{"compound": "gas-phase dissociative electron attachment e⁻ + BF3(NCMe) → BF3⁻ + MeCN", "system": "NCMe: acetonitrile", "method": "CCSD(T)//ωB97X-D3(BJ)", "remark": "not checked against measurements", "thermochemical threshold energy at 0 K [eV]": 0.93}
{"compound": "the gas-phase dissociative ionization e⁻ + HfCp2Me → HfCpMe⁺ + Cp + 2 e⁻", "method": "PBE0-D3(BJ)//ωB97X-D3(BJ)", "remark": "not checked against measurements", "thermochemical threshold energy at 0 K [eV]": 10.59}
{"compound": "the gas-phase dissociative electron attachment e⁻ + GaHI → GaH + I⁻", "method": "r2SCAN-D4//ωB97X-D3(BJ)", "remark": "not checked against measurements", "thermochemical threshold energy at 0 K [eV]": -1.01}
{"compound": "the gas-phase dissociative ionization e⁻ + CH2FCl → CH2F⁺ + Cl + 2 e⁻", "method": "PBE0-D3(BJ)//ωB97X-D3(BJ)", "thermochemical threshold energy at 0 K [eV]": 12.72}
{"compound": "reaction CrO2(OH)(g) + e⁻ → CrO(OH)⁺(g) + O(g) + 2e⁻", "method": "ωB97M-V//ωB97X-D3(BJ)", "remark": "not checked against measurements; unsure, as CCSD(T) disagrees; the double hybrid and the other functionals disagree", "thermochemical threshold energy at 0 K [eV]": 13.12}
{"compound": "gas-phase ion-pair formation e⁻ + MeCN → CN⁻ + CH3⁺ + e⁻", "system": "parent molecule: acetonitrile", "method": "CCSD(T)//ωB97X-D3(BJ)", "remark": "not checked against measurements", "thermochemical threshold energy at 0 K [eV]": 11.16}
{"compound": "loss of Br⁻ from PtBr4 on gas-phase electron attachment to leave neutral PtBr3", "method": "CCSD(T)//ωB97X-D3(BJ)", "remark": "not checked against measurements; a ground state's spin is unsure", "thermochemical threshold energy at 0 K [eV]": -1.85}
{"compound": "NCO⁻ + SiH2 fragmentation channel in DEA to gaseous SiH2(NCO)", "method": "CCSD(T)//ωB97X-D3(BJ)", "remark": "not checked against measurements", "thermochemical threshold energy at 0 K [eV]": 0.38}
{"compound": "gas-phase dissociative electron attachment e⁻ + SiMe2(OSiMe3)2 → CH3Si(O)(CH3)OSi(CH3)3 + SiMe3⁻", "system": "parent molecule: octamethyltrisiloxane", "method": "r2SCAN-D4//ωB97X-D3(BJ)", "remark": "not checked against measurements", "thermochemical threshold energy at 0 K [eV]": 4.89}
{"compound": "gas-phase dissociative electron attachment e⁻ + SnMe(SiH3) → Sn(SiH3) + CH3⁻", "method": "r2SCAN-D4//ωB97X-D3(BJ)", "remark": "not checked against measurements", "thermochemical threshold energy at 0 K [eV]": 2.20}
{"compound": "the gas-phase dissociative ionization e⁻ + SnMe3(SiCl3) → SnMe3⁺ + SiCl3 + 2 e⁻", "method": "r2SCAN-D4//ωB97X-D3(BJ)", "remark": "not checked against measurements", "thermochemical threshold energy at 0 K [eV]": 9.17}
{"compound": "reaction CF2BrCF2Br(g) + e⁻ → CF2BrCF2⁻(g, weakly bound fragment complex) + Br(g)", "system": "parent molecule: 1,2-dibromotetrafluoroethane", "method": "ωB97M-V//ωB97X-D3(BJ)", "remark": "not checked against measurements", "thermochemical threshold energy at 0 K [eV]": -0.01}
{"compound": "gas-phase dissociative electron attachment e⁻ + MoCp(CO) → Mo(CO) + Cp⁻", "method": "r2SCAN-D4//ωB97X-D3(BJ)", "remark": "not checked against measurements; a ground state's spin is unsure", "thermochemical threshold energy at 0 K [eV]": 2.15}
{"compound": "gas-phase dissociative ionization e⁻ + AlMe2(tBu) → AlMe(tBu) + CH3⁺ + 2 e⁻", "method": "PBE0-D3(BJ)//ωB97X-D3(BJ)", "remark": "not checked against measurements", "thermochemical threshold energy at 0 K [eV]": 13.35}
{"compound": "formation of the TiH⁺/Cl⁻ ion pair in electron collisions with free TiHCl molecules", "method": "B2GP-PLYP-D3(BJ)//ωB97X-D3(BJ)", "remark": "not checked against measurements", "thermochemical threshold energy at 0 K [eV]": 7.94}
{"compound": "the gas-phase dissociative electron attachment e⁻ + Ru(allyl)(CO)3 → Ru(allyl)(CO)2⁻ + CO", "method": "r2SCAN-D4//ωB97X-D3(BJ)", "remark": "not checked against measurements", "thermochemical threshold energy at 0 K [eV]": -0.42}